| Formula | Symmetry | Method | Remark | Magnetic moment [μB/atom] |
|---|---|---|---|---|
| BaLa2Ga5 | R-3m | r2SCAN+rVV10 | - | 0.00 |
| Mg2RhSi | P63/mmc | r2SCAN | - | 0.00 |
| YTi27V26C54 | P-3m1 | r2SCAN | - | 0.00 |
| Ni5O8 | R-3m | r2SCAN+U+rVV10 | - | 0.00 |
| Sc2NbGaC2 | P63/mmc | r2SCAN | - | 0.00 |
| ordered Ba0.5Sr0.5Hf0.25Zr0.75O3 | P21 | r2SCAN | - | 0.00 |
| Ni5Cu10BN | P3m1 | r2SCAN | the magnetic order is undecided | 0.13 |
| Cs3Cu3Mg2ZnTe6 | Imm2 | r2SCAN | - | 0.00 |
| Cs4B5C25 | Amm2 | r2SCAN | - | 0.00 |
| TiTa2N3 | P-62m | PBEsol | - | 0.00 |
| MoTc2Al | Fm-3m | r2SCAN | - | 0.00 |
| MnTiO4 | P42/m | r2SCAN+U | - | 0.00 |
| Na2AlWO5F | Imma | r2SCAN | - | 0.00 |
| La31YCTe23 | P1 | r2SCAN+rVV10 | - | 0.00 |
| CsAg4Cd5 | P4/nmm | r2SCAN+rVV10 | - | 0.00 |
| Y4Th2Zr3O14Br2F2 | P-3m1 | r2SCAN+rVV10 | - | 0.00 |
| Zr3TeO8 | P21/c | r2SCAN | - | 0.00 |
| CsCo24Ge26 | C2 | r2SCAN | the magnetic order is undecided | 0.12 |
| AgMnO4 | I41/a | r2SCAN | - | 0.00 |
| SrLa23V7BO48 | Pm | HSE06 | the magnetic order is undecided | 0.16 |
| BaCu2SnS4 (CBTS) | I222 | r2SCAN | - | 0.00 |
| Lu2FeIr5B2 | P4/mbm | r2SCAN | - | 0.45 |
| Rb4Bi2Si2O7(CO3)2 | R-3 | r2SCAN+rVV10 | - | 0.00 |
| RbLiIn2F6 | R3m | r2SCAN+rVV10 | - | 0.00 |